At the LAK on r2SCAN geometries level, a Ga atom (bonded to 4 O; 3.63 Å from the defect) at interstitial H (charge -1; as H on metal; nearest metals Zn at 1.7 Å, Zn at 1.7 Å, Zn at 2.6 Å, Zn at 2.8 Å and Zn at 3.3 Å) in InGaZnO4 in the amorphous phase (remark: such values missed their lab check; a learned potential made the glass; usually not the lowest form at this charge; includes a lasting rearrangement of the glass) shows a ⁷¹Ga quadrupolar coupling constant C_Q of 12.0 MHz.